DFT results

compound & case & method & remark & areal density of contacts from the film's O to the electrode's V [per nm²] & shortest length of contacts from the film's O to the electrode's V [Å] & mean length of contacts from the film's O to the electrode's V [Å] & areal density of contacts from the film's Hf to the electrode's V [per nm²] & shortest length of contacts from the film's Hf to the electrode's V [Å] & mean length of contacts from the film's Hf to the electrode's V [Å] \\
\hline
Pca2_1 HfO2(111) ferroelectric capacitor with V(111) electrodes under short-circuit boundary conditions & 6 cation planes thick, bcc V strained to fit the film, abrupt single-domain model, polarization counted from cubic fluorite, at the interface that the polarization points away from & r²SCAN+rVV10 & not checked against measurements; an electrode reconstructed & 15.6 & 1.94 & 2.05 & 40.1 & 2.77 & 3.43 \\